Calculations on Pb₃Cd₂S₂Se₃ in #160 with PET-OMat-S (machine-learned potential) yield a C44 of 23.44 GPa, a Voigt-Reuss-Hill Poisson ratio ν_VRH of 0.336, a polycrystalline longitudinal elastic wave velocity v_l of 3.347 km s⁻¹, a transverse sound velocity v_t of the polycrystalline aggregate of 1.663 km s⁻¹ and a Θ_D (elastic) of 187.0 K. With DFT-r2SCAN, we obtain for chalcopyrite BeGeAs₂ a mass density of 4.850 g/cc, a mean NN distance of 2.303 angstrom, a cell parameter a of 5.404 angstrom, a unit cell dimension c of 10.86 angstrom and a mean bond length between the Be site and its 4 nearest neighbours of 2.259 angstrom. Calculations on K₄H₂ClBr in #10 with r²SCAN+D4 yield an electron effective mass m* of 0.49 m_e. With DFT-PBEsol, we obtain for MoTiSiGe₃ in #5 (remark: without LO-TO splitting) a maximum zone-center phonon frequency (no LO-TO splitting) of 344 cm-1. With vdW-DF-cx, we obtain for TaNbCo₆ in #225 ((110) in-plane biaxial strain of +3%) a DOS near E_F (about ±0.2 eV) of 1.080 states/eV per atom, a strain energy of 32.16 meV/atom and an average in-plane stress (σ_xx + σ_yy)/2 (tensile > 0) of 14.40 GPa. With r²SCAN+rVV10, we obtain for Hf₂ZrSe₄Te₂ in #156 (1 GPa) a lowest zone-centre optic mode frequency (negative when imaginary) of 20.74 cm-1. Calculations on Rh₅Co in #123 (1.5 GPa) with PET-OMat-S (machine-learned potential) yield a volume per atom of 13.4 Å^3/atom. Calculations on ZrV₃C₄ in #221 with DFT-r2SCAN yield a lowest zone-centre optic mode frequency (negative when imaginary) of 165.2 cm-1.